{"formula": "bare TiN(100) versus amorphous SiO2 with 4.1 OH per nm²", "case": "initial uptake of MoCl5 after the inhibitor hexafluoroacetylacetone (enol) (100 Pa; a full layer wherever it stays), precursor partial pressure 10 Pa", "xc": "transition-state theory on r²SCAN+rVV10 (no better than guessing on published processes)", "remark": "this method missed its lab check on sticking probabilities; first steps on ideal surfaces, not a film's selectivity; one patch of a glass that a learned potential made; the limits are for a further step that takes 1 s or no time; the slab has a lower form; this approach missed its lab check on selectivity; uptake on SiO2 may be too low; uptake on TiN(100) may be too low", "lower limit of log10 of the uptake rate on TiN(100) over that on SiO2 (250 °C)": -28.7, "lower limit of log10 of the uptake rate on TiN(100) over that on SiO2 (400 °C)": -22.7, "lower limit of log10 of the uptake rate on TiN(100) over that on SiO2 (550 °C)": -18.9, "upper limit of log10 of the uptake rate on TiN(100) over that on SiO2 (250 °C)": -6.2, "upper limit of log10 of the uptake rate on TiN(100) over that on SiO2 (400 °C)": -5.2, "upper limit of log10 of the uptake rate on TiN(100) over that on SiO2 (550 °C)": -4.6}